Simulation summary

- In4AsP3 (No. 215), Ta(i), ordered alloy, chemical potentials referenced to the elemental phases: r²SCAN+rVV10 with HSE06 band edges (remark: a lower state may be missing; not checked against measurements) defect formation energy E^f for a mid-gap Fermi level 3.32 eV, thermodynamically stable charge state at E_F = E_VBM + E_g/2 2 e
- methyl-functionalized amorphous SiO2 (model of SiOCH) with 2.8 Si-CH3/nm² and 1.4 OH/nm², MoO2Cl2 adsorbed on a full inhibitor layer of acetic acid (bound by AcOH + OH* → C2H3O2* + H2O; 0.7 per nm²), surface cell area 1.45 nm², p = 10 Pa: transition-state theory on rev-vdW-DF2//r²SCAN+rVV10 (remark: not checked against measurements; one patch of a glass that a learned potential made; the slab may have a lower form; with estimated vibrations) log10 of the equilibrium fractional coverage of the molecular (non-dissociated) precursor state at 400 °C, ignoring its reactions -10.1